{"compound": "TiIrAl", "space_group": "P-62m, hexagonal", "method": "DFT-PBEsol", "ΔEf [eV/atom]": -0.85}